DFT-PBEsol run on lanthanum-doped Hf0.5Zr0.5O2 in the polar Pca2_1 phase, La on 6.25% of cation sites with compensating V_O on 1.56% of O sites, (001) film, -1% biaxial strain, Hf15Zr15La2O63 SQS cell, homogeneous polarization switching via the tetragonal phase (remark: not checked against measurements; the tetragonal structure is distorted) finished: switching barrier E_b = 54.2 meV per formula unit, reaction energy of polarization switching, E_final − E_initial, without dopant rearrangement = 39.5 meV per formula unit, ferroelectric polarization P_s along c, half of the total reversal 2P_s = 49.3 μC cm⁻²